Simulation summary

1. gallium(III) oxide (R-3, no. 148), under 6 GPa pressure: DFT (PBEsol) lowest zone-center optical phonon frequency (negative if imaginary) 137.7 1/cm, mean high-frequency relative permittivity 4.181, long-wavelength index of refraction (isotropic average) 2.045, extraordinary minus ordinary refractive index -0.097; vs measured: Ga2O3 (C2/m) at ambient pressure: refractive index 1.93; Ga2O3 (β, C2/m) at ambient pressure: electronic permittivity 3.53
2. InGa<sub>2</sub>NSbAs (Cm, no. 8): r2SCAN meta-GGA DOS near E<sub>F</sub> (about ±0.4 eV) 0.046 states/eV per atom, ω<sub>max</sub>(Γ) of the simulation cell 591.2 1/cm, excess enthalpy over a mechanical mixture of Imm2 Ga<sub>2</sub>InNSb<sub>2</sub> and Imm2 Ga<sub>2</sub>InNAs<sub>2</sub> 18.21 meV atom⁻¹
3. VNO (P2<sub>1</sub>/c, no. 14), at the lattice parameters of NbNO: B1WC computed minimum direct energy gap 1.389 eV
4. GaW<sub>2</sub>Si<sub>3</sub> (P4mm, no. 99): DFT-LDA DOS near E<sub>F</sub> (about ±0.2 eV) 0.321 states/eV per atom
5. Ca2Ag (I4/mcm): optPBE-vdW DOS near E<sub>F</sub> (about ±0.4 eV) 0.802 states/eV per atom
6. PtNb<sub>4</sub> (Fmmm, no. 69): DFT-LDA DOS near E<sub>F</sub> (about ±0.4 eV) 1.021 states/eV per atom
7. CdHg<sub>4</sub>Se<sub>4</sub>Te (Imm2, no. 44): r2SCAN meta-GGA formation energy -0.32 eV/atom
8. Ag<sub>2</sub>LaAl (R-3m, no. 166): SCAN+rVV10 computed E<sub>gap</sub> 0.00 eV
9. InYS<sub>3</sub> (Cmc2<sub>1</sub>, no. 36), at the lattice parameters of ScInS<sub>3</sub>: PET-OMat-S+D3(BJ) (machine-learned potential) lowest zone-center optical phonon frequency (negative if imaginary) 27.34 1/cm
10. RbKAlF5 (Pmmm): SevenNet-0 (machine-learned potential) formation energy -3.23 eV/atom
11. Li<sub>2</sub>TeI<sub>6</sub> (P-31m, no. 162): HSE06+D3 computed minimum direct energy gap 2.543 eV
12. TaSn (I4/mmm), on the lattice of VSn: r2SCAN meta-GGA ρ<sub>0λ</sub> within the basal plane 8.836 10⁻¹⁶ Ω m², ρλ figure of merit for c-axis transport 19.55 10⁻¹⁶ Ω m²
13. SnAg<sub>5</sub> (C2, no. 5), biaxial ε<sub>∥</sub> = -2%, (100) plane: DFT-LDA DOS near E<sub>F</sub> (about ±0.2 eV) 0.275 states/eV per atom, average of the two in-plane principal stresses (tension taken as positive) -3.173 GPa
14. MoCo4Al3 (P4/mmm): DFT (PBEsol) formation energy -0.41 eV/atom
15. magnesium hexafluorostannate (Fm-3m, no. 225): HSE06 hybrid DFT computed minimum direct energy gap 7.499 eV
16. T′-phase lanthanum cuprate, biaxially strained by +2% in the (001) plane, cell otherwise fixed: HSE06 hybrid DFT computed E<sub>gap</sub> 0.00 eV